DFT results

Formula  Space group  Case  Method  Remark  Result
monoclinic HfO2  P21/c  vanadium (V, which isn't a vacancy) on Hf's site, charge +2, spin 1/2, about C1 symmetry  r2SCAN on HSE06 geometries  a lower, rearranged state exists  total spin population on the Hf atoms -0.03 electrons; total spin population on the O atoms 1.05 electrons; total spin population on the V atoms -0.01 electrons
HZO  Pc, No. 7  La-Ta pair (LaHf–TaHf), polar o-phase, (001) planes stacked Hf/Zr/Hf/Zr, q = +1, spin state S = 1/2, local symmetry ~C1  r2SCAN on HSE06 geometries  a lower, rearranged state exists  total spin population on the Hf atoms -0.02 electrons; total spin population on the La atoms 0.03 electrons; total spin population on the O atoms 0.99 electrons; total spin population on the Ta atoms 0.00 electrons; total spin population on the Zr atoms -0.01 electrons